Simulation summary

amorphous HfO<sub>2</sub> film surface with an areal OH density of 6.7/nm², 1-hexene adsorbed, surface cell area 1.19 nm² by r²SCAN+rVV10 (remark: one patch of a glass that a learned potential made) => minimum H(molecule)–Hf(surface) distance 3.04 Å, Bader charge of the adsorbate 0.01 e